Computed values

According to HSE06, the Cd_C defect in 3C-SiC (F-43m, No. 216) has a d_NN(Cd–Si) at q = +1 of 2.31 Å, a Cd dopant offset from the lattice site at q = +1 of 0.01 Å, a d_NN(Cd–Si) at q = 0 of 2.29 Å and a Cd dopant offset from the lattice site at q = 0 of 0.08 Å.